First-principles data

At the HSE06+D3(BJ) level, O_i near the a-SiO₂/1L-MoS₂ interface (0.2 Å into the monolayer MoS2 from interface 1, bonded to 1 S at charge 0, bonded to 1 S at charge -2) (remark: one site in one model; one charge is only metastable; a charge may be bound only by the small cell; this method missed its lab check) shows an optical charge transition level from -1 to 0 with respect to the VBM of single-layer MoS₂, positive upward of 1.80 eV, a reorganization energy in the final charge state, q = -1 → 0 of 0.41 eV and a configuration-coordinate difference ΔQ between the 0 and -1 charge states of 3.6 amu^½ Å. According to ωB97X-D3(BJ), the protonolysis reaction MoO₂(NH₂)Cl(g) + NH₃(g) → MoO₂(NH₂)₂(g) + HCl(g) has a molar reaction entropy ΔrS at T = 298 K and p = 1 bar of -6.3 J/(mol K) and a ZPE contribution to the enthalpy of reaction of -10.6 kJ mol⁻¹.